Calculations on YNi3Si2 (P6/mmm, hexagonal) with hybrid DFT (HSE06) yield a density of states within about 0.2 eV of the Fermi energy of 0.469 states/eV per atom.

With BEEF-vdW, we obtain for CdSn4S2Te3 (I4/mmm, tetragonal) a density of states within about 0.2 eV of the Fermi energy of 0.247 states/eV per atom.